Calculated properties

We ran HSE06 on CdCl$_{2}$ (space group R$\bar{3}$m) and found that its electronic permittivity is 3.21, its refractive index is 1.79, its birefringence is 0.141, its reflectance below the gap is 0.080 and its electronic polarisability is 7.49 Å³ per formula unit. In the lab, it shows a refractive index of 1.714 (at 589 nm, least principal value).

When Y$_{2}$Ti$_{2}$O$_{5}$Se$_{2}$ (space group I4/mmm) is calculated with r2SCAN, the electronic permittivity is 6.86, the ionic permittivity is 36.3, the refractive index is 2.62, the birefringence is 0.096, the reflectance below the gap is 0.200 and the electronic polarisability is 27.5 Å³ per formula unit.

We ran HSE06 on BaAuF$_{6}$ (space group P$\bar{1}$) and found that its electronic permittivity is 3.02, its refractive index is 1.74, its birefringence is 0.284, its reflectance below the gap is 0.073 and its electronic polarisability is 11.3 Å³ per formula unit.

We ran r2SCAN on CaSnO3 (space group R-3) and found that its electronic permittivity is 3.58, its ionic permittivity is 6.56, its refractive index is 1.89, its birefringence is 0.084, its reflectance below the gap is 0.095 and its electronic polarisability is 7.38 Å³ per formula unit.

We ran HSE06 on Eu$_{3}$GaO$_{6}$ (space group Cmc2$_{1}$) and found that its electronic permittivity is 3.92, its refractive index is 1.98, its birefringence is 0.033, its reflectance below the gap is 0.108 and its electronic polarisability is 16.6 Å³ per formula unit.

We ran r²SCAN+U and HSE06 on MgNi4CoO8 (space group P-1) and found that its electronic permittivity is 5.55, its ionic permittivity is 4.02, its refractive index is 2.36, its birefringence is 0.669, its reflectance below the gap is 0.163 and its electronic polarisability is 20.1 Å³ per formula unit.

We ran HSE06 on ErSF (space group P4/nmm) and found that its electronic permittivity is 5.14, its refractive index is 2.27, its birefringence is 0.280, its reflectance below the gap is 0.150 and its electronic polarisability is 6.48 Å³ per formula unit.

We ran r²SCAN+U and HSE06 on CrSnF$_{4}$ (space group C2/c) (remark: has imaginary modes) and found that its electronic permittivity is 3.01, its refractive index is 1.74, its birefringence is 0.039, its reflectance below the gap is 0.072, its electronic polarisability is 8.41 Å³ per formula unit and its highest polar longitudinal frequency is 515 cm-1.

When Cu$_{5}$Sc$_{5}$O$_{13}$ (space group P1) is calculated with PBEsol+U, the electronic permittivity is 11.9, the ionic permittivity is 18.5, the refractive index is 3.44, the birefringence is 0.851, the reflectance below the gap is 0.302 and the electronic polarisability is 49.6 Å³ per formula unit.

When paraelectric hexagonal YMnO$_{3}$ (space group P6$_{3}$/mmc) is calculated with HSE06, the electronic permittivity is 4.56, the refractive index is 2.13, the birefringence is 0.016, the reflectance below the gap is 0.131 and the electronic polarisability is 8.10 Å³ per formula unit. As measured, YMnO3 (hexagonal, P63cm) has a refractive index of 4 (far infrared, 15 to 50 cm-1, far-infrared transmission).

When KScHBP$_{2}$O$_{9}$ (space group P$\bar{1}$) is calculated with HSE06, the electronic permittivity is 2.55, the refractive index is 1.60, the birefringence is 0.024, the reflectance below the gap is 0.053 and the electronic polarisability is 14.6 Å³ per formula unit.

When Sr$_{3}$GeS$_{4}$ (space group Pmn2$_{1}$) is calculated with r²SCAN and r²SCAN+rVV10, the electronic permittivity is 5.21, the refractive index is 2.28, the birefringence is 0.087, the reflectance below the gap is 0.153, the electronic polarisability is 29.4 Å³ per formula unit and the highest polar longitudinal frequency is 313 cm-1.